{"compound": "MgO", "space_group": "Fm-3m", "system": "interstitial Fe, charge +3, 5 unpaired electrons", "method": "hybrid DFT (HSE06)", "d(Fe–O) for the 4 closest O atoms [Å]": 1.81, "Fe–O stretching force constant for the 4 nearest O neighbors [eV/Å²]": 18.5, "d(Fe–Mg) for the 4 closest Mg atoms [Å]": 2.32, "Fe–Mg stretching force constant for the 4 nearest Mg neighbors [eV/Å²]": 9.4}